Simulation summary

HSE06 ΔSCF on r2SCAN+rVV10 geometries run on hydroxylated monoclinic HfO2 (-111) facet with 2.3 terminal OH and 2.3 μ-OH groups per nm², surface Hf atom (bonded to 6 O, and to N of the adsorbate; 1.5 Å below the adsorbate-free surface's top heavy atom) beside intact adsorbed SiH(NMe2)3, adsorbate coverage of 0.76 per nm² (remark: its lab check passed, but had no case like this; its calibration, in a metal, may not carry over; less sure for a transition metal in a compound) finished: core-level Hf 4f7/2 binding energy (from the vacuum level of the adsorbate-free surface, calibrated to one measured line) = 21.53 eV
r2SCAN ΔSCF on r2SCAN+rVV10 geometries run on α-cristobalite SiO2(101) with 4.9 single silanols per nm², Hf atom (in C8H14HfNO; bonded to O, N and 5 C, and to O of the surface) of the adsorbed product of the step O-Hf(C5H5)(NMe2)2* + MeOH → O-Hf(C5H5)(NMe2)(OMe)* + HNMe2 (earlier: HfCp(NMe2)3 binds at O-H and loses NMe2 as HNMe2), coverage 0.61 per nm² (remark: its lab check passed, but had no case like this; its calibration, in a metal, may not carry over; the product may have lower forms; less sure for a transition metal in a compound) finished: core-level Hf 4f7/2 binding energy (from the vacuum level of the adsorbate-free surface, calibrated to one measured line) = 21.55 eV